Computed values

At the rev-vdW-DF2 level, the reaction NiCp(NO)* → Ni(cyclo[CCHCHCHCH])(NO)* + H* on Ni/Si-terminated NiSi(111) precovered with 5.2 CH3 per nm² (A = 1.16 nm²) (remark: the barrier may be too high, as the path starts above the reactants' lowest state; the layer rearranges into a higher form than its reference, and a lower one may exist) shows a C-H separation at the saddle point for the dissociating bond of 1.97 angstrom, an abs(ν_imag) at the TS, rigid slab of 326 cm-1, a Bader charge on the adsorbate in the transition state (net) of -2.16 e and a ZPE correction to Ea,fwd of -0.16 eV.

At the rev-vdW-DF2 level, the reaction Rh(acac)(cod)* → Rh(CH3C(O)CHC(CH2)O)(cod)* + H* on Rh(211) precovered with 11.2 H per nm² (1.78 nm² cell, acac: acetylacetonate, cod: 1,5-cyclooctadiene) shows a C-H separation at the saddle point for the dissociating bond of 1.46 angstrom, an abs(ν_imag) at the TS, rigid slab of 888 cm-1, a Bader charge on the adsorbate in the transition state (net) of -0.09 e and a ZPE correction to Ea,fwd of -0.04 eV.

According to rev-vdW-DF2, CH₃CH₂CH_ads → CH₃CH₂C_ads + H_ads on silicon-terminated Mo₅Si₃(110) has a C-H separation at the saddle point for the dissociating bond of 1.59 angstrom, an abs(ν_imag) at the TS, rigid slab of 856 cm-1, a Bader charge on the adsorbate in the transition state (net) of -1.51 e and a ZPE correction to Ea,fwd of -0.14 eV.

At the rev-vdW-DF2 level, the reaction HCO* → CO* + H* on Ir(100) (remark: the saddle is mainly another motion than the bond's breaking) shows a C-H separation at the saddle point for the dissociating bond of 1.17 angstrom, an abs(ν_imag) at the TS, rigid slab of 125 cm-1, a Bader charge on the adsorbate in the transition state (net) of -0.11 e and a ZPE correction to Ea,fwd of -0.08 eV.

According to rev-vdW-DF2, (CH₃)₂NNH₂* decomposition to CH₃N(CH₂)NH₂* and H* on the (110) face of molybdenum carrying 2.3 acetylacetonate groups per square nanometer (1.75 nm² cell, acac: acetylacetonate) (remark: the layer has a lower arrangement that the search missed) has a C-H separation at the saddle point for the dissociating bond of 1.46 angstrom, an abs(ν_imag) at the TS, rigid slab of 1078 cm-1, a Bader charge on the adsorbate in the transition state (net) of -0.24 e and a ZPE correction to Ea,fwd of -0.16 eV.

According to rev-vdW-DF2, the reaction Hf(MeCp)2* → Hf(cyclo[C(CH2)CHCHCHCH])(MeCp)* + H* on Si-terminated HfSi(210) (axes b < c < a) (remark: the barrier may be too low, as DFT didn't follow the whole path) has a C-H separation at the saddle point for the dissociating bond of 1.43 angstrom, an abs(ν_imag) at the TS, rigid slab of 967 cm-1, a Bader charge on the adsorbate in the transition state (net) of 0.22 e and a ZPE correction to Ea,fwd of -0.08 eV.

According to rev-vdW-DF2, CH₃CH₂CHC_ads → CH₃CHCHC_ads + H_ads on aluminum-terminated Ni₂Al₃(101̄1) has a C-H separation at the saddle point for the dissociating bond of 1.54 angstrom, an abs(ν_imag) at the TS, rigid slab of 1030 cm-1, a Bader charge on the adsorbate in the transition state (net) of -2.79 e and a ZPE correction to Ea,fwd of -0.17 eV.

At the rev-vdW-DF2 level, the reaction RuCp2* → Ru(cyclo[CCHCHCHCH])(Cp)* + H* on Al-terminated RuAl(100) precovered with 3.1 CH3CH(CH2)CH3 per nm² (A = 1.61 nm²) (remark: the saddle has no imaginary mode on a rigid slab) shows a C-H separation at the saddle point for the dissociating bond of 2.24 angstrom, a Bader charge on the adsorbate in the transition state (net) of -0.40 e and a ZPE correction to Ea,fwd of -0.19 eV.

At the rev-vdW-DF2 level, the reaction cyclo[CH2CH2CH2CHCH2CH2CHCH]* → cod* + H* on Al/Cu-terminated θ-CuAl2(101) (cod: 1,5-cyclooctadiene) (remark: the barrier may be too low, as DFT didn't follow the whole path) shows a C-H separation at the saddle point for the dissociating bond of 2.01 angstrom, an abs(ν_imag) at the TS, rigid slab of 210 cm-1, a Bader charge on the adsorbate in the transition state (net) of -0.82 e and a ZPE correction to Ea,fwd of -0.18 eV.

At the rev-vdW-DF2 level, hydrogen loss from adsorbed CH₃CH(CH₃)OH (CH₃CH(CH₃)OH* → CH₃C(CH₃)OH* + H*) on the Ru(0001) slab carrying 1.9 preadsorbed C5H4Me groups per nm² (A = 1.59 nm²) shows a C-H separation at the saddle point for the dissociating bond of 1.48 angstrom, an abs(ν_imag) at the TS, rigid slab of 842 cm-1, a Bader charge on the adsorbate in the transition state (net) of -0.14 e and a ZPE correction to Ea,fwd of -0.17 eV.

According to rev-vdW-DF2, the reaction Sc(Me-amd)3* → Sc(CH3NC(CH3)NCH2)(Me-amd)2* + H* on Al/Sc-terminated Al3Sc(111) precovered with 2.5 CH3CH(CH2)CH3 per nm² (2.03 nm² cell, Me-amd: N,N'-dimethylacetamidinate) has a C-H separation at the saddle point for the dissociating bond of 1.70 angstrom, an abs(ν_imag) at the TS, rigid slab of 763 cm-1, a Bader charge on the adsorbate in the transition state (net) of -1.35 e and a ZPE correction to Ea,fwd of -0.24 eV.

According to rev-vdW-DF2, the reaction CH3CH2CH2C* → CH3CH2CHC* + H* on Si/Ti-terminated C54-TiSi2(131) (axes a < b < c) has a C-H separation at the saddle point for the dissociating bond of 1.66 angstrom, an abs(ν_imag) at the TS, rigid slab of 740 cm-1, a Bader charge on the adsorbate in the transition state (net) of -1.89 e and a ZPE correction to Ea,fwd of -0.17 eV.

At the rev-vdW-DF2 level, the reaction CHNH2* → CNH2* + H* on Mo/Si-terminated tetragonal MoSi2(110) shows a C-H separation at the saddle point for the dissociating bond of 1.48 angstrom, an abs(ν_imag) at the TS, rigid slab of 892 cm-1, a Bader charge on the adsorbate in the transition state (net) of -1.52 e and a ZPE correction to Ea,fwd of -0.15 eV.

According to rev-vdW-DF2, CH₃CCH_ads → CH₂CCH_ads + H_ads on aluminum-terminated NiAl(100) has a C-H separation at the saddle point for the dissociating bond of 1.56 angstrom, an abs(ν_imag) at the TS, rigid slab of 1158 cm-1, a Bader charge on the adsorbate in the transition state (net) of -2.65 e and a ZPE correction to Ea,fwd of -0.16 eV.

According to rev-vdW-DF2, CHC* → C2* + H* on D0₂₃-ZrAl₃(110), Al-terminated has a C-H separation at the saddle point for the dissociating bond of 1.86 angstrom, an abs(ν_imag) at the TS, rigid slab of 725 cm-1, a Bader charge on the adsorbate in the transition state (net) of -2.78 e and a ZPE correction to Ea,fwd of -0.14 eV.

At the rev-vdW-DF2 level, the reaction Co(tmeda)Cl2* → Co(CH3N(CH2)CH2CH2N(CH3)CH3)Cl2* + H* on Si-terminated CoSi2(111) precovered with 6.1 I per nm² (1.49 nm² cell, tmeda: tetramethylethylenediamine) (remark: the layer rearranges into a higher form than its reference, and a lower one may exist; the search may have missed a lower arrangement of the layer; the barrier may be too low, as DFT didn't follow the whole path) shows a C-H separation at the saddle point for the dissociating bond of 1.50 angstrom, an abs(ν_imag) at the TS, rigid slab of 645 cm-1, a Bader charge on the adsorbate in the transition state (net) of -0.78 e and a ZPE correction to Ea,fwd of -0.21 eV.

At the rev-vdW-DF2 level, the reaction CH3N* → CH2N* + H* on Al/Cu-terminated η2-CuAl(001) (axes b < c < a) shows a C-H separation at the saddle point for the dissociating bond of 1.73 angstrom, an abs(ν_imag) at the TS, rigid slab of 457 cm-1, a Bader charge on the adsorbate in the transition state (net) of -1.62 e and a ZPE correction to Ea,fwd of -0.13 eV.

At the rev-vdW-DF2 level, the reaction Co(Me-amd)2* → Co(CH3NC(CH3)NCH2)(Me-amd)* + H* on Co/Si-terminated CoSi(100) precovered with 10.2 H per nm² (1.56 nm² cell, Me-amd: N,N'-dimethylacetamidinate) (remark: the barrier may be far too high, as the path may not begin at the reactant's lowest pose) shows a C-H separation at the saddle point for the dissociating bond of 1.59 angstrom, an abs(ν_imag) at the TS, rigid slab of 814 cm-1, a Bader charge on the adsorbate in the transition state (net) of -0.84 e and a ZPE correction to Ea,fwd of -0.18 eV.